crystal	space group	theory	work function φ [eV]
V2TiC2(01-15) surface	R-3m, #166	r²SCAN	4.43
Cu4Lu3Si4(1 2 1) surface	Immm, #71	r²SCAN	4.14